r2SCAN meta-GGA run on amorphous In-Ga mixed oxide with a molar In-to-Ga ratio of 1:5, In atom (bonded to 5 O and 1 H; to 6 O without the defect; 1.97 Å from the defect) at an O vacancy holding one H (charge +1; as H on metal; the missing O was bonded to 1 In and 2 Ga; nearest metals Ga at 1.7 Å, In at 2.1 Å, Ga at 2.3 Å, Ga at 3.2 Å and Ga at 3.4 Å) (remark: such values missed their lab check, which had only other elements; a learned potential made the glass) finished: ¹¹⁵In NQCC (C_Q) = 345 MHz, asymmetry parameter of the nuclear quadrupole interaction = 0.32
HSE06 on r2SCAN geometries run on amorphous In-Ga mixed oxide with a molar In-to-Ga ratio of 2:1, In atom (bonded to 6 O at 2.04 to 2.38 Å), quenched sample no. 8, free of defects (remark: such values missed their lab check, which had only other elements; a learned potential made the glass; the sign means little, as η is near 1) finished: ¹¹⁵In NQCC (C_Q) = -237 MHz
LAK on r2SCAN geometries run on amorphous multicomponent oxide with In, Ga and Zn cations in a mole ratio of 3:1:1, In atom (bonded to 6 O; 2.99 Å from the defect) at interstitial H (charge +1; as a hydroxyl; nearest metals In at 2.6 Å, Ga at 2.7 Å, In at 2.7 Å, In at 2.9 Å and In at 3.0 Å) (remark: such values missed their lab check, which had only other elements; a learned potential made the glass) finished: ¹¹⁵In NQCC (C_Q) = 126 MHz
r2SCAN meta-GGA run on amorphous In-Ga oxide (In:Ga = 3:1), In atom (bonded to 6 O; 2.81 Å from the defect) at interstitial H (charge -1; as a hydroxyl; nearest metals In at 2.4 Å, Ga at 2.6 Å, In at 2.6 Å, In at 2.7 Å and In at 2.8 Å) (remark: such values missed their lab check, which had only other elements; a learned potential made the glass; it may ionize in a larger cell; metals trap two of the electrons, and in HSE06 such forms are almost never as stable as charge +1) finished: ¹¹⁵In NQCC (C_Q) = 102 MHz, asymmetry parameter of the nuclear quadrupole interaction = 0.31